DFT results

## aqueous [Al(C6H5O)(H2O)5]²⁺, octahedral, singlet, ligand bound by 1 phenolic O; ligand, in any protonation state: phenolate
B3LYP-D4/C-PCM with 12 explicit outer waters results
mean bond length from Al to the ligand's phenolic O: 1.830 Å
average aluminum–water bond length: 1.924 angstrom
n_HB donated to outer-shell waters: 8
no. of H-bonds accepted from outer H₂O: 1